GdRbO2 in R-3m by DFT-r2SCAN -> magnitude of e²qQ/h at the Gd site 582 MHz, maximum gadolinium nuclear quadrupole resonance (NQR) frequency 291 MHz, principal component of the electric field gradient at the oxygen site 0.31 ×10²¹ V/m², O-site field-gradient asymmetry parameter 0.04, magnitude of e²qQ/h at the O site 0.194 MHz, maximum oxygen nuclear quadrupole resonance (NQR) frequency 0.058 MHz